compound, symmetry, case, functional, remark, result
Ga5As3Se3, Pmm2, "N_Se center, site 2h at 0.5 0.35 0.28", HSE06, further charges may be stable, ε(+/0) − Ev 0.30 eV; Ec − ε(+/0) 1.17 eV; ε(0/-) − Ev 0.39 eV; Ec − ε(0/-) 1.08 eV
AgCd2AlO4, I-42m, Cd on Al's site, HSE06, -, ε(0/-) − Ev 0.71 eV; Ec − ε(0/-) 0.65 eV
chalcopyrite CuGaS2, I-42d, S vacancy, DD-RSH-CAM, -, ε(0/-) − Ev 2.19 eV; Ec − ε(0/-) 0.58 eV; ε(-/2-) − Ev 2.40 eV; Ec − ε(-/2-) 0.36 eV
cubic boron monoarsenide, -, Be_B–Si_As complex, HSE06, -, ε(0/-) − Ev 0.28 eV; Ec − ε(0/-) 1.55 eV; ε(-/2-) − Ev 1.00 eV; Ec − ε(-/2-) 0.83 eV